First-principles data

| crystal | space group | system | functional | remark | result | lab value |
|---|---|---|---|---|---|---|
| Zn2Cd2SeTe3 | Amm2 | - | DFT (LDA) | - | directional harmonic mean hole mass ⟨1/m_h*⟩⁻¹ 0.144 mₑ | - |
| rhombohedral Sc3SbSe2Te4 | R3m | - | GW (G0W0 from HSE06) | - | theoretical energy gap 1.06 eV | - |
| trigonal Hg2STe | P3m1 | - | DFT-PBEsol | - | volume 29.7 A^3/atom | - |
| tetragonal ZnMgO2 | P4/nmm | +1.5% uniaxial strain parallel to [100] | DFT-r2SCAN | - | cell parameter along the c axis 8.421 Å; volumetric mass density 5.263 g/cm^3; mean NN distance 2.094 Å; minimum distance from O to its nearest neighbors 2.082 Å; longest O–X distance (X = first-shell neighbor) 2.136 Å; mean lateral strain ε_lat -0.363 % | - |
| PtAu | P63/mmc | - | BLYP | - | theoretical energy gap 0.00 eV | Au0.5Pt0.5 (alloy): band gap = 0 eV (metallic, no gap) |
| orthorhombic IrVO4 | Cmmm | - | TPSS | doubtful: it includes the strain energy of another functional's geometry | heat of formation -1.54 eV atom⁻¹ | - |
| tetragonal Ru4Ti | I4/m | - | DFT-HSE06 | - | theoretical energy gap 0.00 eV | - |
| tetragonal Mg2SrH6 | P4/mmm | external pressure of 8 GPa | optB86b-vdW | - | volume 11.0 A^3/atom | - |
| cubic Cu3PSe4 | P-43m | (001) plane strained biaxially by +0.5% | DFT (LDA) | - | density of electronic states g(E) within roughly 0.2 eV on either side of the Fermi level 0.376 states/eV per atom | - |
| orthorhombic NiGe | Pnma | - | DFT-r2SCAN | - | frequency of the lowest Γ-point optical mode (negative values denote imaginary frequencies) 105.0 cm^-1 | - |
| tetragonal MgCsRbCl4 | I4mm | - | DFT-PBEsol | - | volume 29.5 A^3/atom | - |
| Na2LiFe3O6 | C2/m | - | DFT-r2SCAN | doubtful: the cell and its end members may not have kept one structure | excess enthalpy over a mechanical mixture of R-3m NaFeO2 and R-3m LiFeO2 16.95 meV per atom | - |
| tetragonal NiTa | P4/nmm | (001) plane strained biaxially by +1.5% | vdW-DF | - | volume 15.1 A^3/atom | - |
| cubic Cs3SO4H | P-43m | - | DFT-HSE06 | - | lattice parameter a 6.022 Å; volumetric mass density 3.770 g/cm^3; mean NN distance 2.162 Å | - |
| orthorhombic InAg4La | Cmmm | - | r2SCAN+SOC | - | volume 21.9 A^3/atom | - |
| monoclinic ScS2 | C2/m | - | DFT-HSE06 | - | theoretical energy gap 2.39 eV | - |
| rhombohedral CoLa2Ba | R3m | - | HSE12s | - | volume 37.9 A^3/atom | - |
| tetragonal HgMgTe2 | I-42d | - | DD-RSH-CAM | - | theoretical lowest direct band-gap energy E_dir 1.736 eV | - |
| cubic Cs3SO4Br | P-43m | - | DFT (LDA) | - | volume 27.8 A^3/atom | - |
| orthorhombic RhTa5 | Cmmm | - | DFT-HSE06 | - | volume 17.2 A^3/atom | - |
| MoAl | Pmma | - | WC | - | density of electronic states g(E) within roughly 0.2 eV on either side of the Fermi level 0.567 states/eV per atom; mean Fermi velocity ⟨v_F⟩ 5.157 10⁵ m/s | - |
| tetragonal SnZn3Te4 | I-42m | - | DFT-r2SCAN | - | volume 32.4 A^3/atom | - |
| hexagonal CoNbSi | P-62m | - | DFT-PBEsol | doubtful | resistivity ρ at 300 K 145.3 uOhm cm | - |
| tetragonal Zn4MgSSe4 | I-4m2 | - | r2SCAN+rVV10 | - | theoretical lowest direct band-gap energy E_dir 2.220 eV | - |